| Compound | Space group | Case | Functional | Result |
|---|---|---|---|---|
| Mg4Bi2O | I4/mmm | - | r²SCAN | ΔEf -0.97 eV atom⁻¹ |
| MgCu2SnTe4 | I-42m | - | r²SCAN+rVV10 | calculated smallest direct gap 0.399 eV |
| YO2 | Immm | on the lattice of LaO2 | SOGGA11-X | calculated energy band gap 6.69 eV |
| BaSr2Cd | I4/mmm | - | PBEsol | calculated energy band gap 0.00 eV |